{"formula": "rhombohedral Ga2InAl2N5", "sg": "R3m, #160", "xc": "MACE-MPA-0+D3(BJ) (machine-learned potential)", "remark": "without LO-TO splitting", "highest zone-center phonon [cm-1]": 716}
{"formula": "orthorhombic InBAl2Sb4", "sg": "Pmm2, #25", "xc": "PET-OMAD-S (machine-learned potential)", "volume [Å³/atom]": 27}
{"formula": "orthorhombic Ta3NbC4", "sg": "Cmmm, #65", "xc": "revTPSS", "remark": "doubtful: it includes the strain energy of another functional's geometry", "formation energy [eV/atom]": -0.7}
{"formula": "PbAl2ZrO6", "sg": "R32", "xc": "PBE", "hole mass (harmonic mean over directions) [m_e]": 1.252}